{"formula": "BaB₂SiS₆", "sg": "P1", "xc": "PBEsol", "remark": "without LO-TO splitting", "maximum zone-center phonon frequency (no LO-TO splitting) [cm-1]": 704}
{"formula": "In₇P₃AsSb₃", "sg": "R3m", "xc": "r2SCAN", "formation enthalpy [eV atom⁻¹]": -0.27}
{"formula": "Hg₅S₃SeTe", "sg": "R3m", "xc": "r2SCAN+D3(BJ)-ATM", "formation enthalpy [eV atom⁻¹]": -0.22}
{"formula": "Al₂B", "sg": "P6₃/mmc", "case": "using the Al₂C cell parameters", "xc": "r2SCAN+D3(BJ)", "N(E) within ~0.2 eV of E_F [states/eV per atom]": 0.289}